First-principles data

1. *AlO → *Al + *O on the mixed Al/Ru-terminated RuAl(110) surface: harmonic transition-state theory on r²SCAN+rVV10//rev-vdW-DF2 (remark: the same calculation in rev-vdW-DF2 missed its lab check on barriers; the slab's lower magnetic state isn't used) base-10 logarithm of the forward reaction rate constant in s⁻¹ at 200 °C 10.7, base-10 logarithm of the forward reaction rate constant in s⁻¹ at 300 °C 11.0, base-10 logarithm of the forward reaction rate constant in s⁻¹ at 400 °C 11.3, log10 of the reverse rate constant in s⁻¹ at 300 °C, per site at unit coverages 9.2
2. N(CH₃)₂* release from Mo((CH₃)₃CN)2(N(CH₃)₂)2* to form Mo((CH₃)₃CN)2(N(CH₃)₂)* on Mo(110) bearing a coadsorbed Zn layer of 14.3 atoms per nm², surface cell area 1.75 nm²: harmonic transition-state theory on rev-vdW-DF2 (remark: this method missed its lab check on clean surfaces' barriers; DFT didn't follow the whole path; may be too fast, as any rise to the separated fragments isn't counted) base-10 logarithm of the forward reaction rate constant in s⁻¹ at 200 °C 6.3, base-10 logarithm of the forward reaction rate constant in s⁻¹ at 300 °C 7.6, base-10 logarithm of the forward reaction rate constant in s⁻¹ at 400 °C 8.5, log10 of the reactive sticking coefficient at 300 °C -5.1